DFT results

Calculations on Rh₂CuAl (P4/mmm, No. 123) with GGA-PBEsol yield an intrinsic resistivity at 300 K of 14.5 uOhm cm.
With r²SCAN, we obtain for TaZrMo2P4 (Pmm2) (on the lattice of TaNbMo2P4) an intrinsic resistivity at 300 K of 31.7 uOhm cm.
Calculations on Hf₂PdCu₃ (P4mm, No. 99) with GGA-PBEsol yield an intrinsic resistivity at 300 K of 30.8 uOhm cm.
Calculations on TiNbGaC (P3̄m1, No. 164) with GGA-PBEsol yield an intrinsic resistivity at 300 K of 31.0 uOhm cm.
Calculations on BaZn₂Si₂ (I4/mmm, No. 139) with GGA-PBEsol yield an intrinsic resistivity at 300 K of 21.5 uOhm cm.
With GGA-PBEsol, we obtain for Sr₂Ag₂Al (Immm, No. 71) an intrinsic resistivity at 300 K of 26.8 uOhm cm.
Calculations on V₄Ta (R3̄m, No. 166) with GGA-PBEsol yield an intrinsic resistivity at 300 K of 37.5 uOhm cm.
With r²SCAN, we obtain for MgSc₂Ir (P4/mmm, No. 123) (on the lattice of MgSc2Ni) an intrinsic resistivity at 300 K of 39.4 uOhm cm.
With GGA-PBEsol, we obtain for TiTaRu2 (Cmcm) an intrinsic resistivity at 300 K of 39.0 uOhm cm.
With GGA-PBEsol, we obtain for AlZrIn₆ (P4/mmm, No. 123) (on the lattice of MgZrIn6) an intrinsic resistivity at 300 K of 28.9 uOhm cm.
With r²SCAN, we obtain for TiW₃CN₃ (Amm2, No. 38) an intrinsic resistivity at 300 K of 27.4 uOhm cm.
With r²SCAN, we obtain for Zr₂MoPd (P4/mmm, No. 123) (on the lattice of Ta2MoPd) an intrinsic resistivity at 300 K of 20.4 uOhm cm.
Calculations on Mg₄CuGa (I422, No. 97) with r²SCAN yield an intrinsic resistivity at 300 K of 9.4 uOhm cm.
Calculations on PtAu (Pmmn) with GGA-PBEsol yield an intrinsic resistivity at 300 K of 8.8 uOhm cm. As measured, Au0.5Pt0.5 (alloy) has a resistivity of 43.5 μΩ cm (quenched single-phase solid solution, approximate maximum near 50% Au).
Calculations on Hf2Si (P63/mmc) with GGA-PBEsol yield an intrinsic resistivity at 300 K of 34.9 uOhm cm.
Calculations on VMo₂B₂ (P4/mbm, No. 127) with r²SCAN yield an intrinsic resistivity at 300 K of 24.1 uOhm cm.
With GGA-PBEsol, we obtain for YCoAl₅ (P4/mmm, No. 123) (on the lattice of ScCoAl5) an intrinsic resistivity at 300 K of 8.4 uOhm cm.
With r²SCAN, we obtain for TiMoP2 (P-3m1) (remark: doubtful) an intrinsic resistivity at 300 K of 44.7 uOhm cm.
Calculations on RuPdP (F4̄3m, No. 216) with r²SCAN yield an intrinsic resistivity at 300 K of 5.3 uOhm cm.
Calculations on SrLaAgCu (F-43m) with GGA-PBEsol yield an intrinsic resistivity at 300 K of 28.0 uOhm cm.
With r²SCAN, we obtain for HfTiSn (I4mm, No. 107) an intrinsic resistivity at 300 K of 62.4 uOhm cm.
With GGA-PBEsol, we obtain for TiCu₂Ga (F4̄3m, No. 216) an intrinsic resistivity at 300 K of 25.2 uOhm cm.
Calculations on LaRh₂B₂N (I4/mmm, No. 139) with r²SCAN yield an intrinsic resistivity at 300 K of 10.6 uOhm cm.
Calculations on ZrAl₂Si (I4̄m2, No. 119) with GGA-PBEsol yield an intrinsic resistivity at 300 K of 30.4 uOhm cm.
Calculations on SrCaPtAl (R3m) with r²SCAN yield an intrinsic resistivity at 300 K of 30.8 uOhm cm.
Calculations on TaHfWMo (F4̄3m, No. 216) with GGA-PBEsol yield an intrinsic resistivity at 300 K of 10.7 uOhm cm.
With r²SCAN, we obtain for NbNiGe (P4/nmm, No. 129) an intrinsic resistivity at 300 K of 33.4 uOhm cm.
Calculations on cubic zirconium nitride (+3% uniaxial strain along [111], other dimensions held) with r²SCAN yield an intrinsic resistivity at 300 K of 17.3 uOhm cm. Experimentally, unstrained ZrN (fcc, Fm-3m) has a resistivity of 21 μΩ cm.
Calculations on Mg₄RhCu (P4/mmm, No. 123) with GGA-PBEsol yield an intrinsic resistivity at 300 K of 6.0 uOhm cm.
Calculations on Ta₂Zr₂VN₅ (P6̄m2, No. 187) (on the lattice of Ta2Nb2VN5) with r²SCAN yield an intrinsic resistivity at 300 K of 36.6 uOhm cm.
With GGA-PBEsol, we obtain for VAlB (Cmcm) an intrinsic resistivity at 300 K of 19.7 uOhm cm.
Calculations on Y₂Ni₂Sn (Immm, No. 71) with GGA-PBEsol yield an intrinsic resistivity at 300 K of 36.1 uOhm cm.